{"formula": "bixbyite In2O3", "sg": "Ia-3", "case": "Ni dopant on an In site, -1 charge state, total spin 1, In site with 6 bonds to O averaging 2.18 Å, approximate point group S6", "xc": "DD-PBE0 on HSE06 geometries", "net spin on all the In atoms [electrons]": 0.01, "net spin on all the Ni atoms [electrons]": 1.75, "net spin on all the O atoms [electrons]": 0.24}